Computed values

We ran r2SCAN on the InAl2P3(132) surface in Imm2 and found that its surface energy per unit area is 0.92 J/m².
We ran r2SCAN on the double perovskite Ba2ScSbO6(210) surface and found that its surface energy per unit area is 1.40 J/m².
We ran r2SCAN+U on the Ni5GeO4(BO3)2(101) surface in Pmc21 and found that its surface energy per unit area is 1.25 J/m².
We ran r2SCAN on the ordered Hf0.5Zr1.5N(102) surface in Amm2 and found that its surface energy per unit area is 2.11 J/m².
When the KTbTe4(001) surface in P4/nbm is calculated with r2SCAN (remark: may be polar), the surface energy per unit area is 0.55 J/m².
When the ordered Zr0.5Ti0.5W2(111) surface in F-43m is calculated with r2SCAN, the surface energy per unit area is 3.24 J/m².
We ran r2SCAN on the Fe8Co2Si(101) surface in C2/m and found that its surface energy per unit area is 2.55 J/m².
When the NbMnCo4(100) surface in F-43m is calculated with r2SCAN, the surface energy per unit area is 2.57 J/m².
When the LaNiIn4(150) surface in Cmcm (non-spin-polarized) is calculated with r2SCAN, the surface energy per unit area is 0.87 J/m².
When the (211) surface of chalcopyrite ZnSnAs2 in I-42d is calculated with r2SCAN, the surface energy per unit area is 0.69 J/m².
When the barium hexaselenohypodiphosphate(011) surface in P21/c is calculated with r2SCAN, the surface energy per unit area is 0.22 J/m².
We ran r2SCAN on the Mn3Co4Al(110) surface in I4/mmm and found that its surface energy per unit area is 2.24 J/m².